First-principles data

Crystal & Symmetry & System & Method & Remark & Result \\
\hline
InGaZnO$_4$ (amorphous, quench rate = 270 K/ps) & - & O atom (bonded to 2 Ga and 1 Zn at 1.81 to 1.97 Å), quenched, defect-free, sample ID 4 & r2SCAN with semicore states & such values missed their lab check; a learned potential made the glass & C_Q(¹⁷O) 5.62 MHz \\
low quartz (silica) & - & aluminum–fluorine defect pair ($\mathrm{Al_{Si}}$–$\mathrm{F_{i}}$), defect charge -1, electron spin 1/2, point symmetry ~C1 & PBEsol on HSE06 geometries & - & total spin population on the Al atoms 0.00 electrons; total spin population on the F atoms 0.28 electrons; total spin population on the O atoms 0.73 electrons; total spin population on the Si atoms -0.01 electrons \\
[PbCl$_4$(H$_2$O)]2- (solvent: water) & - & roughly square pyramidal, singlet & B3LYP-D4/C-PCM with no outer waters & - & minimum Pb–Cl bond length 2.791 Å; largest lead–chlorine bond distance 3.060 Å; Pb–O distance to the aqua ligand 2.602 Å \\
the gas-phase dissociation InEt2(hmds)⁺ → InEt2 + hmds⁺ (rearranged) & - & hmds: bis(trimethylsilyl)amido & ωB97M-V//ωB97X-D3(BJ) & not checked against measurements & dissociation energy D_0 1.85 eV \\
gaseous Ir(iPr-amd) & - & name: (N,N'-diisopropylacetamidinato)iridium & ωB97X-D3(BJ) & - & Ir Hirshfeld charge -0.06 e; Hirshfeld charge on the N,N'-diisopropylacetamidinato ligand 0.06 e \\
indium phosphide & F$\bar{4}$3m & substitutional Ti solute on the In site at a coherent (111) twin boundary, rotation twin, q = +1, ΔE = E(defect at twin) − E(defect in bulk on the polar fault's lower-energy side) & HSE06 on r2SCAN geometries (VASP) & not checked against measurements; uncertain by about 0.005 eV from the potential step across the fault & site energy at 1.3 Å from the fault center toward the anion face (hexagonal stacking) -0.025 eV; segregation energy in a cubic-stacked layer 2.1 Å from the fault centre towards the cation face -0.007 eV \\
NH$_2$N* → NH$_2$* + N* on Ru(10$\bar{1}$5) & - & - & harmonic transition-state theory on RPBE//rev-vdW-DF2 & - & log10(k$_1$/s⁻¹), forward step, T = 200 °C 11.1; log10(k$_1$/s⁻¹), forward step, T = 300 °C 11.4; log10(k$_1$/s⁻¹), forward step, T = 400 °C 11.7; log10 of the reverse rate coefficient in s⁻¹ per surface site at 300 °C, for unit coverages of the reacting species -9.0 \\
amorphous In-Ga oxide (In:Ga = 2:1) & - & O atom (bonded to 3 In at 2.02 to 2.14 Å), defect-free, quenched sample 1 & HSE06 on r2SCAN geometries & such values missed their lab check; a learned potential made the glass & C_Q(¹⁷O) 3.47 MHz \\
the gas-phase reaction YCp2H → YCp2 + H & - & - & PBE0-D3(BJ) & not checked against measurements & bond dissociation enthalpy, ΔH_298 299.1 kJ/mol; molar reaction entropy Δ_rS_m at 298 K and 1 bar 106 J/(mol K) \\
2H-WS2 & P63/mmc & interstitial Al & r2SCAN+rVV10 with HSE06 band edges & a lower state may be missing; a charge may not be stable & (+2/+3) thermodynamic transition level above the valence band edge 0.04 eV; (+2/+3) thermodynamic transition level below the conduction band edge 1.54 eV \\
ZrCl3 adsorbed on Si-terminated ZrSi2(021) (axes c < a < b) & - & - & rev-vdW-DF2 & - & zero-point energy change on adsorption (ΔZPE) 0.03 eV; net Bader charge of the adsorbate -0.08 e; work-function difference between the surface with and without the adsorbate, one adsorbate per 0.92 nm² 0.33 eV; ω$_{max}$ of the adsorbate (harmonic) 372 cm⁻¹ \\
reaction Rh(EtCp)(cod)* → Rh(cod)* + (EtCp)* on Rh(111) & - & cod: 1,5-cyclooctadiene & harmonic transition-state theory on r2SCAN+rVV10//rev-vdW-DF2 & the same calculation in rev-vdW-DF2 missed its lab check on barriers; the path may rise further; only an estimate, as no saddle converged; the slab's lower magnetic state isn't used & log10(k$_1$/s⁻¹), forward step, T = 200 °C 5.7; log10(k$_1$/s⁻¹), forward step, T = 300 °C 6.9; log10(k$_1$/s⁻¹), forward step, T = 400 °C 7.7; log10 of the reverse rate coefficient in s⁻¹ per surface site at 300 °C, for unit coverages of the reacting species -13.4; log10 of the reactive sticking coefficient at 300 °C 0.0 \\